First-principles data

At the DFT-r2SCAN level, ordered Sb-for-P substitution (1 per 8 P sites) in InP (indium phosphide) in F-43m (neutral In8P7Sb supercell, space group F-43m, uniaxial tension along [111], all other stress components relaxed) shows a length of the most stretched In–P bond at 0% tensile strain of 2.592 Å, a length of the most stretched In–P bond at 1% tensile strain of 2.606 Å, a length of the most stretched In–P bond at 2.5% tensile strain of 2.629 Å, a length of the most stretched In–P bond at 5% tensile strain of 2.673 Å, a length of the most stretched In–P bond at 7.5% tensile strain of 2.726 Å and a length of the most stretched In–P bond at 10% tensile strain of 2.796 Å.